Computed values

crystal	space group	functional	remark	result
Rb$_2$K$_2$SnBi$_2$	R$\bar{3}$m	MACE-MPA-0 (machine-learned potential)	-	lowest optical phonon at the zone centre (negative if imaginary) -49.61 cm⁻¹
Ce$_2$MnIr$_4$As$_3$	P$\bar{4}$m2	PBEsol	not the ground state	formation energy -0.66 eV per atom
CaNiO$_2$	P4/mmm	SCAN	-	density of states within about 0.2 eV of the Fermi level 0.484 states/eV per atom; mean Fermi velocity 2.233 10⁵ m/s; spin polarisation near the Fermi level -57.63 %; largest spin moment on one atom 0.494 μB
K3GaP2	C2/c	HSE06	-	formation energy -0.42 eV per atom